crystal	space group	system	method	remark	shortest B-N bond (at the B core) [Å]	longest B-N bond (at the B core) [Å]
BN	F-43m, cubic	30° Shockley partial, Burgers vector b = 1/6⟨112⟩, ξ = ⟨110⟩, glide on (111), lowest-energy core configuration among those tried, dipole supercell, d_core–core = 12 Å	r²SCAN	not checked against measurements; the cell has little or no gap, so it may not be converged	1.48	1.68